Computed values

AgRuNi₂C (P4/mmm) / MACE-MPA-0 (machine-learned potential) / shear modulus (Hill average) 68.21 GPa / Young's modulus (Hill average) 182.0 GPa / elastic constant C11 270.2 GPa / elastic constant C12 135.7 GPa / elastic constant C13 112.9 GPa / elastic constant C33 394.1 GPa